A Si dangling bond (backed by three Si, a model of the Pb1 centre) near the interface of structural model 2 of the Si(001)/SiO2 interface (1.1 Å into the Si from interface 2, total charge +1, reaction: Si-H + H on an anion → bare Si + H2) was studied in DFT-r2SCAN (remark: one path at one site in one model; the H2 is bound to the site; the same calculation in HSE06 missed its lab check), where its IS energy vs. isolated DB⁰ + H2(g) + h⁺ at the Si VBM equals 0.24 eV, its TS energy vs. isolated DB⁰ + H2(g) + h⁺ at the Si VBM equals 0.79 eV and its final-state energy relative to the isolated neutral dangling bond, gas-phase H2 and a hole at the Si VBM equals 0.44 eV.